First-principles data

low-density a-InGaZnO$_{4}$ model with ρ = 5.24 g·cm⁻³, O atom (bonded to 2 In and 1 Zn; 3.13 Å from the defect) at an O vacancy holding one H (charge -1; as H on metal; the missing O was bonded to 2 In and 1 Zn; nearest metals In at 1.6 Å, In at 1.8 Å, Zn at 2.2 Å, Zn at 2.6 Å and In at 3.4 Å) by r²SCAN (remark: not checked against measurements; a learned potential made the glass; metals trap two of the electrons, and in HSE06 such forms are almost never as stable as charge +1; without the cell's charged background, about 0.2 eV higher per unit of positive charge; with the core hole its sign may differ) => initial-state contribution to the O 1s binding energy shift from the average over O atoms in the defect-free film -0.30 eV, ΔE$_{B}$(O 1s, initial state) with respect to the same site in the defect-free cell 0.20 eV